VTaC2 (space group C2/m), (100) slab, 6.5 Å thick / r²SCAN / electron work function: 3.71 eV
Mg2V3O8 (space group C2/m), (100) slab, 9.8 Å thick / r²SCAN / largest local spin magnetic moment μ_spin: 0.872 μB
CaY8 (space group I4/mmm), (110) slab, 15.0 Å thick / PET-MAD-S 1.6 (machine-learned potential) / surface energy γ: 1.12 J/m²
Cd2Hg4Zn6Te5Se7 (space group C2) / MACE-MPA-0 (machine-learned potential) / bulk modulus: 44 GPa
Sc4In2O (space group I4/mmm) / r²SCAN / enthalpy of formation: -1.28 eV/atom
V2MoMn (space group P4/mmm), Re(Mn) center, 1-in-8 replacement / r2SCAN+rVV10 / density of states within about 0.4 eV of the Fermi energy: 0.568 states/eV per atom
RbMnVCl6 (space group P312), (11-20) slab, 6.3 Å thick / HSE / conduction band minimum below the vacuum level: 4.52 eV
Sc3Ga3Al2N8 (space group Cmm2), V(Ga)^{0} center (site 2 of 2), supercell size: 32 atoms / r²SCAN (remark: doubtful) / total magnetic moment per cell: 1 μB
Ag3BrI2 (space group Cm), V(Br)^{0} center, pure-element reservoirs, 30-atom supercell / GGA-PBEsol / E_form: 2.57 eV
Mg2La3In4 (space group C2/m), V(La)^{0} center (site 2 of 2), pure-element reservoirs, 36-atom supercell / GGA-PBEsol / E_form: 2.30 eV
AuAgIn (space group I4mm), V(In)^{0} center, supercell size: 27 atoms / HSE / density of states within about 0.4 eV of the Fermi energy: 0.281 states/eV per atom
Ta8Nb (space group I4/mmm), (110) slab, 7.0 Å thick / HSE (remark: doubtful: it includes the strain energy of another functional's geometry) / surface energy γ: 2.66 J/m²